Simulation summary

orthorhombic ZrS2 in Pmmn
functional: PBEsol
calculated band gap: 0.2 eV
experiment: ZrS2 (phase not stated): band gap = 1.7 eV (bulk)

monoclinic C7H3IN4 in P21
functional: HISS
calculated band gap: 3.8 eV

TiCu5 in F-43m, +1.5% uniaxial strain along [110]
functional: HISS
calculated band gap: 0.0 eV

triclinic Hf2ZrSnS8 in P1, at 1.5 GPa
functional: r2SCANh
calculated band gap: 1.3 eV